First-principles data

LuScInN₃ (space group I4mm); PET-MAD-S 1.6 (machine-learned potential); energy of formation -1.42 eV/atom
NbMo (space group Pm-3m), 1 + 1 superlattice; r2SCAN meta-GGA; energy of formation -0.13 eV/atom
AuAg₂In (space group P3̄m1); PET-MAD-S 1.6 (machine-learned potential); energy of formation 0.00 eV/atom
CaMgGe₂O₆ (space group R3̄); DFT (PBEsol); energy of formation -2.32 eV/atom
AlNiBN (space group P4/nmm); DFT (PBEsol); energy of formation -0.40 eV/atom
rock-salt zirconium nitride (space group Fm3̄m); RPBE; energy of formation -1.58 eV/atom; vs lab value: formation enthalpy -366 kJ/mol, or -1.9 eV/atom (cubic)
Ti₂CGe MAX phase; DFT (PBE); energy of formation -0.85 eV/atom
ordered InAs₀.₇₅Sb₀.₂₅ (space group I4̄2m); DFT-LDA; energy of formation -0.17 eV/atom
MgGeS₃ (space group R3̄); SCAN (remark: doubtful: it includes the strain energy of another functional's geometry); energy of formation -0.76 eV/atom
TiAgCuAl (space group P4mm); DFT (PBEsol); energy of formation -0.17 eV/atom
B2 LiMg (space group Pm3̄m); PET-OMAD-S (machine-learned potential); energy of formation -0.06 eV/atom
ordered Sn₀.₂₅Si₀.₇₅ (space group P3m1); r2SCAN+SOC (remark: doubtful: it includes the strain energy of another functional's geometry); energy of formation 0.16 eV/atom
Sc2BC2 (space group I4/mmm); r2SCAN+rVV10; energy of formation -0.77 eV/atom
TiW₂N₃ (space group P6̄m2); DFT (PBE); energy of formation -0.92 eV/atom
ScAg₂In (space group Fm3̄m); DFT-LDA; energy of formation -0.40 eV/atom
TiRu2Al (space group P4/mmm); DFT (PBE); energy of formation -0.74 eV/atom
MoVC₂ (space group R3̄m); DFT (PBEsol); energy of formation -0.24 eV/atom
ScInN2 (space group R-3m); PET-MAD-S 1.6 (machine-learned potential); energy of formation -1.08 eV/atom
In₂AlNP₂ (space group Imm2); DFT (PBEsol); energy of formation -0.25 eV/atom
SrCAs₂ (space group R3̄m); PET-OMat-S (machine-learned potential); energy of formation 0.15 eV/atom
YScGaN₃ (space group P3m1); DFT (PBEsol); energy of formation -1.30 eV/atom
GaAl₂As₃ (space group P3m1); DFT (PBE); energy of formation -0.44 eV/atom
ZrTaC₂ (space group P4/mmm); PW91; energy of formation -0.83 eV/atom
ordered Mg₀.₂₅Zn₀.₇₅Se (space group Cm); PBE+D3; energy of formation -0.79 eV/atom